Simulation summary

Task: estimate the r²SCAN+rVV10 result for polar Pca2₁ ZrO₂ containing Sr on 6.25% of cation sites together with compensating O-site vacancies on 3.12% of O sites ((111)-oriented film at -2% biaxial strain, single Zr₃₀Sr₂O₆₂ special quasirandom structure, lowest unconstrained polarization-switching path found for 32 formula units).
Answer: V/N_cation at the transition state 33.99 Å³ and theoretical band gap Eg (at the transition state) 3.94 eV

Task: estimate the HSE06 result for vacancy-mediated Cu diffusion on the Zn sublattice in cubic zinc(II) sulfide (path: the lowest for long-range travel, charge -3) (remark: the pair may not be bound; not checked against measurements).
Answer: ΔP_min, lowest principal value of the transition-state elastic dipole tensor less the orientational average of the ground-state one (P > 0 for expansion) -3.7 eV, ΔP2 (ΔP1 ≤ ΔP2 ≤ ΔP3), principal values of the saddle-point elastic dipole minus the orientation-averaged ground-state dipole, positive = expansive -0.9 eV and highest principal value of the activation elastic dipole tensor (saddle point minus orientation-averaged ground state, positive for expansion) 2.8 eV

Task: estimate the harmonic transition-state theory on RPBE//rev-vdW-DF2 result for SiH₂I₂* dissociation to SiH₂I* + I* on the Ni/Si termination of NiSi(111), EtCp-precovered at 1.9 nm⁻² (supercell area of 1.54 nm²) (remark: the reactant is unbound in this method, so this means little).
Answer: log10 of the forward rate coefficient in s⁻¹ at 200 °C 12.2, log10 of the forward rate coefficient in s⁻¹ at 300 °C 12.2 and log10 of the forward rate coefficient in s⁻¹ at 400 °C 12.2

Task: estimate the PBEsol on r²SCAN geometries result for Ga diffusing by the vacancy mechanism in molybdenum mononitride in Pnma (on the Mo site, paired with a V_Mo, axes b < c < a) (remark: the same calculation in r2SCAN missed its lab check; the perfect host can distort, which makes this less sure; a structure wasn't relaxed in its final electronic state).
Answer: extrinsic diffusion activation energy (fixed vacancy concentration) 2.89 eV

Q: What does RPBE//rev-vdW-DF2 give for O₂* → 2 O* on EtCp-precovered Rh(211) (1.7 EtCp/nm²) (supercell area of 1.78 nm²) (remark: any barrier to entering the layer is left out)?
A: The apparent activation energy relative to the gas-phase reactant is -1.57 eV.

Q: What does r²SCAN give for the (Ag_Zn–Si_Zn) defect complex in B4 zinc(II) oxide (C1-symmetric defect with net charge +2)?
A: The ⟨d(Si–O)⟩ over 4 O neighbors of the defect Si is 1.659 Å and the total spin moment m_spin is 1 Bohr magnetons.

Q: What does r²SCAN+rVV10 give for the reaction WF6 → WF5* + F* (dissociative adsorption) on monolayer MoS2, with one top S in 16 missing (1.40 nm² cell) (remark: not checked against measurements)?
A: The E_ads before reaction (negative = bound) is -0.33 eV and the reaction energy ΔE, separated reactants → product is 0.25 eV.

Task: estimate the r²SCAN molecular dynamics result for the recoil ejection of N from the surface of (101̄0) face of GaN with no adsorbed species (PKA: outermost N with 3 N–Ga bonds to the surface, E_PKA = 8.135 eV, direction: outward normal, cell: 0.99 nm², temperature: 0 K, one trajectory).
Answer: mag. moment on the N (atomic spheres, 5.2 fs) 0.00 Bohr magnetons, mag. moment on the N (atomic spheres, 11.2 fs) 0.00 Bohr magnetons, mag. moment on the N (atomic spheres, 17.76 fs) 1.27 Bohr magnetons, mag. moment on the N (atomic spheres, 27.1 fs) 1.53 Bohr magnetons, mag. moment on the N (atomic spheres, 37.62 fs) 1.67 Bohr magnetons and mag. moment on the N (atomic spheres, 51.27 fs) 1.77 Bohr magnetons

Task: estimate the r²SCAN+rVV10 result for a zero-bias MIM junction of FE ZrO₂(001) (Pca2_1) with Mo(110) on both sides (8 cation planes thick, bcc Mo strained to fit the film, abrupt single-domain model, polarization counted from cubic fluorite, with 1/2 O added and 1/2 H added for each outermost cation at its top interface, polarized toward the top interface, planes counted from the interface that the polarization points away from) (remark: not checked against measurements).
Answer: LDOS at EF (cation plane 7) 0.0044 per eV per cation and LDOS at EF (cation plane 8) 0.064 per eV per cation

Q: What does r²SCAN give for the (Al_Hf–Cuᵢ) defect complex in monoclinic hafnium dioxide (charge +2, atom: O with 1 Cu at 1.81 Å, 1 Al at 2.19 Å and 2 Hf at 2.26 to 2.28 Å, 1.8 Å from the defect)?
A: The QTAIM atomic charge of O in the ground state is -1.19 e and the Δq_Bader(O) relative to the pristine bulk is 0.11 e.

Task: estimate the ωB97M-V without VV10//ωB97X-D3(BJ) result for gaseous Mo(vtms)(CO)5 (name: pentacarbonyl(vinyltrimethylsilane)molybdenum).
Answer: permanent electric dipole moment 2.88 D

Task: estimate the DD-PBE0 on HSE06 geometries result for the (Ga_Si–Te_Si) defect complex in diamond cubic elemental silicon (charge 0, spin 1/2, about C3v symmetry, nucleus: Si with 4 Si at 2.35 to 2.36 Å, 5.77 Å from the atom with the most spin, mean of 6 alike) (remark: the cell is far too small for this state; sensitive to the k-mesh; the isotropic part lacks core polarization).
Answer: ²⁹Si a_iso -20.9 MHz and b(²⁹Si) (A∥ = a + 2b) -0.31 MHz

Q: What does r²SCAN+rVV10 give for AlInTe₃ quintuple layer of α-In₂Se₃ type (Te-In-Te-Al-Te from the top) (the polar form is the one with its fourfold metal below, lowest form kept from a search in a 1×1 cell, on the polar form's lattice, space group Cm) (remark: not checked against measurements; only roughly relaxed, and may have returned to the polar or another known form)?
A: The energy relative to the polar form is 0.00 meV per 5-atom cell, the absolute electrostatic potential step across it is 1.12 V and the separation of the two outermost atomic planes is 7.06 Å.

Task: estimate the LAK on r²SCAN geometries result for an O atom (bonded to 1 In, 1 Ga and 1 Zn; 3.35 Å from the defect) at an O vacancy holding two H (charge +2; as one H on metal and a hydroxyl; the missing O was bonded to 3 In and 1 Zn; nearest metals In at 2.2 Å, In at 2.4 Å, Zn at 2.5 Å, In at 3.1 Å and In at 3.2 Å) in amorphous In-Ga-Zn oxide (In:Ga:Zn = 1:3:6) (remark: such values missed their lab check; a learned potential made the glass).
Answer: ¹⁷O QCC (C_Q) 4.00 MHz

Task: estimate the LAK on r²SCAN geometries result for an O atom (neighbours In at 2.04 Å (which has 3 O), In at 2.07 Å (5 O), In at 2.10 Å (6 O); 2.98 Å from the defect) at an O vacancy with one H 3.2 Å away (charge 0; as H on metal; the missing O was bonded to 1 In and 2 Ga; the metals nearest to the vacant site are In at 1.6 Å, Ga at 2.0 Å, Ga at 2.7 Å, Ga at 3.5 Å and In at 3.7 Å) in a-In-Ga-O (cation ratio In:Ga = 1:1) (remark: not checked against measurements; a learned potential made the glass; this form is never the stable one in HSE06).
Answer: one-third of the trace of the ¹⁷O hyperfine tensor -40.1 MHz, smallest-magnitude principal value of the ¹⁷O hyperfine tensor -28.1 MHz, intermediate-magnitude principal value of the ¹⁷O hyperfine tensor -28.9 MHz and largest-magnitude principal component of the oxygen-17 hyperfine interaction -63.2 MHz

Task: estimate the PBEsol result for Re diffusion along the symmetric tilt grain boundary of hcp Ru with boundary plane (112̄2) and tilt axis [11̄00] (remark: the same calculation in r2SCAN missed its lab check).
Answer: migration energy of the substitutional rhenium–ruthenium vacancy complex along [11̄00] 2.22 eV and migration energy of the substitutional rhenium–ruthenium vacancy complex along [112̄3̄] 1.29 eV

Q: What does detailed balance with unit sticking on optB88-vdW//rev-vdW-DF2 give for ZrI3 adsorbed on Al-terminated D023-ZrAl3(110) (remark: the same calculation in rev-vdW-DF2 missed its lab check on binding energies)?
A: The log10 of the desorption rate constant in s⁻¹ at 200 °C is -17.4, the log10 of the desorption rate constant in s⁻¹ at 300 °C is -11.3 and the log10 of the desorption rate constant in s⁻¹ at 400 °C is -7.1.

Task: estimate the r²SCAN+rVV10 result for the ligand transfer Cl* + SiI(CH3)3 → I* + SiCl(CH3)3, which hands I to a top Ni atom (originally bonded to 5 Cl) on NiCl₂(101̄4) surface (1.44 nm² supercell) (remark: this method missed its lab check on barriers).
Answer: Ea from the adsorbed state 1.07 eV, apparent activation barrier relative to the separated reactants 0.30 eV and Ea,rev (from the adsorbed products) 0.48 eV

Q: What does PBEsol + non-self-consistent spin-orbit coupling on rescaled r²SCAN geometries give for a freestanding (100) thin film (t = 1.68 nm) of palladium monosilicide in Pnma (24 atomic layers thick, terminated on each side by Si 0.97 Å above the next Pd plane before relaxation, current in the [001] direction at 300 K) (remark: not checked against measurements)?
A: The ballistic conductance per unit width G/W is 7.74 G₀/nm, the ballistic electrical conductance divided by cross-section area is 0.360 ×10¹⁵ S/m², the area-normalized ballistic conductance relative to bulk is 0.779 and the conductivity normalised by its bulk value at the same constant τ is 0.438.

Task: estimate the r²SCAN + harmonic transition-state theory result for a regular Al-O bond near the interface of Al2SiO5 on GaN(0001) (1.4 Å into the amorphous Al2SiO5 from interface 1, the Ga face, (0001), of GaN against Al2SiO5, total charge 0, reaction: Al-O + H2 → Al-H + H-O) (remark: one path at one site in one model; the bonds that change differ from those named; only H's modes are counted; no tunnelling; not checked against measurements).
Answer: H/D KIE for the forward step at 125 °C 2.6, H/D KIE for the forward step at 400 °C 2.2, reverse H/D kinetic isotope effect at 125 °C 4.0 and reverse H/D kinetic isotope effect at 400 °C 2.4

Task: estimate the r²SCAN on r²SCAN+rVV10 geometries result for an N atom (bonded to 3 Si, and to Ta of the surface) of intact adsorbed trisilylamine on distorted, bare (100) slab of cubic TaN (coverage = 0.65/nm2) (remark: the thin slab distorts; the surface is metastable, as it has a lower form; at best metastable, as a reacted form is lower; a bond of the surface opens).
Answer: atoms-in-molecules (AIM) charge on N in the ground state -2.23 e, QTAIM charge of N in the presence of the core hole, including the hole's charge -1.72 e and adsorbate's uptake of Bader electrons in response to core ionisation (overstates the charge transfer) 0.52

Task: estimate the r²SCAN ΔSCF result for an In atom (with a share of the trapped electrons; neighbours O at 2.12, 2.14, 2.16 and 2.45 Å; nearest metal Zn at 2.75 Å; 3.15 Å from the defect) at interstitial H (charge -1; as a hydroxyl; nearest metals Zn at 2.4 Å, Zn at 2.4 Å, Ga at 2.8 Å, In at 2.9 Å and Ga at 3.0 Å) in amorphous InGaZnO_x (In/Ga/Zn molar ratio 2/1/1) (remark: not checked against measurements; a learned potential made the glass; it may ionize in a larger cell; metals trap two of the electrons, and in HSE06 such forms are almost never as stable as charge +1; without the cell's charged background, about 0.2 eV higher per unit of positive charge).
Answer: In 3d core-level shift (CLS) from the mean In binding energy in the pristine film -0.30 eV

Task: estimate the HSE06 result for Ca on Al's site next to a vacancy of O in α-Al2O3 in R-3c (charge 0, spin 1/2, about C1 symmetry, nucleus: Al with 5 O at 1.76 to 1.98 Å, 3.79 Å from the atom with the most spin) (remark: the isotropic part lacks core polarization).
Answer: isotropic component of the aluminum-27 hyperfine interaction 30.1 MHz and ²⁷Al dipolar hyperfine coupling b (A∥ = a_iso + 2b) 5.06 MHz

Q: What does r²SCAN molecular dynamics give for the recoil ejection of MoS from the surface of S-modified Mo(110) (7.2 S nm⁻² added to the bare surface) (MoS kicked as a unit along the outward surface normal, shared ligands included, bound by 10 Mo-Mo, 1 Mo-S and 3 S-Mo bonds, Mo 1.72 Å below the topmost atom, 0.84 nm² supercell, T = 0 K, one 11.58 eV recoil trajectory)?
A: The force on MoS at 134.19 fs (positive back toward the surface) is 1.06 eV/Å, the force on MoS at 167.7 fs (positive back toward the surface) is 0.72 eV/Å, the force on MoS at 205.92 fs (positive back toward the surface) is 0.43 eV/Å and the force on MoS at 244.14 fs (positive back toward the surface) is 0.27 eV/Å.

Task: estimate the PBEsol result for elemental iron in Im3̄m (shear plane (112), shear direction [111̄], remaining stresses zero).
Answer: lowest phonon frequency on a small supercell's q-grid at shear strain γ = 21% (zone-center acoustic modes omitted, negative for an unstable mode) 3.39 THz

Q: What does ωB97M-V//ωB97X-D3(BJ) give for gaseous NbHEt4 (name: tetraethylhydridoniobium)?
A: The ΔE for cation relaxation from the neutral equilibrium structure to a rearranged structure is -2.84 eV and the anion relaxation energy (E_relaxed − E_neutral geometry) is -0.71 eV.

Task: estimate the r²SCAN result for Cd-doped 3C-SiC (F-43m, 7.6×10²⁰ cm⁻³, 1.56% of Si sites substituted) (non-SOC calculation, ordered array of neutral impurities, host at its undoped r2SCAN lattice constants) (remark: not checked against measurements; the valence band edge is ill-defined).
Answer: theoretical band-centre energy of the second-lowest minority-spin gap-state band, referenced to the VBM 0.72 eV, theoretical energy of the bottom of the second-lowest minority-spin in-gap impurity band above the valence-band maximum 0.62 eV, theoretical E_top − E_VBM of the second-lowest minority-spin impurity band in the gap 0.82 eV, filled fraction of the second-lowest in-gap impurity band (minority spin) 4 %, on-site Cd weight of the second-lowest spin-minority impurity band within the band gap 18 % and weight of the second-lowest minority-spin in-gap impurity band on the atoms neighboring Cd 38 %

Q: What does LAK with a full core hole on r²SCAN geometries give for an O atom (neighbours Ga at 1.88 Å (which has 5 O), Ga at 1.91 Å (5 O), Ga at 1.95 Å (5 O)) in a-In-Ga-O (cation ratio In:Ga = 1:5) (no defects, quench #8, broadening = 1 eV, energy calibrated to expt. ZnO peak) (remark: not checked against measurements; a learned potential made the glass)?
A: The O K-edge XAS peak cross-section (1st of 3 peaks) is 0.92 Mb, the σ_peak (O K-edge, 2nd of 3 peaks) is 0.82 Mb and the photoabsorption cross-section σ at the 3rd of 3 O K-edge peaks is 0.81 Mb.

Task: estimate the PW6B95-D3(BJ)//ωB97X-D3(BJ) result for the gas-phase reaction Al(CH3CH(CH3)O)(CH3)2 + SiF(OSiH3)3 → Al(CH3CH(CH3)O)(CH3)F + Si(CH3)(OSiH3)3 (second reactant: a molecular model of a fluoride; surface modeled: silica) (remark: not checked against measurements; a lower saddle may exist).
Answer: 298 K activation enthalpy for the singlet channel measured from the separated-reactant asymptote 36.1 kJ mol⁻¹

Q: What does r²SCAN give for an H atom (of a hydroxyl; nearest O at 0.972 and 2.38 Å; its O has In at 2.19 Å (which has 6 O), In at 2.39 Å (6 O), In at 2.42 Å (6 O)) at interstitial H (charge -1; as a hydroxyl; nearest metals In at 2.5 Å, In at 2.6 Å, In at 2.7 Å, In at 2.7 Å and In at 3.0 Å) in amorphous InGaZnO_x (In/Ga/Zn molar ratio 10/1/1) (remark: such values missed their lab check, which had only other elements; a learned potential made the glass; it may ionize in a larger cell; metals trap two of the electrons, and in HSE06 such forms are almost never as stable as charge +1; includes a lasting rearrangement of the glass)?
A: The ²H quadrupole coupling constant C_Q is 0.284 MHz and the quadrupole asymmetry parameter η is 0.05.

Q: What does RPBE//rev-vdW-DF2 give for the surface step H₂O* + O* → 2 OH* on the Ir(111) surface at a preadsorbed O coverage of 9.7 nm⁻² (supercell area of 1.03 nm²) (remark: not checked against measurements; the layer rearranges into a higher form than its reference, and a lower one may exist; the search may have missed a lower arrangement of the layer)?
A: The energy change of the surface reaction, each species adsorbed on its own is -0.05 eV.

Task: estimate the r²SCAN result for the point defect Sc_Si in 3C-carborundum in F4̄3m (spin magnetic moments of 1 and 0 μB in charge states 0 and -1, respectively) (remark: such values missed their lab check).
Answer: effective phonon energy at charge 0, 0/-1 configuration coordinate 42 meV, lattice relaxation energy in charge state -1, starting from the relaxed structure of charge state 0 0.41 eV, SHR in charge state -1, from the geometry of charge state 0 7.5, effective phonon energy at charge -1, 0/-1 configuration coordinate 48 meV and emission bandwidth at 0 K for electron capture by a center of charge 0 0.39 eV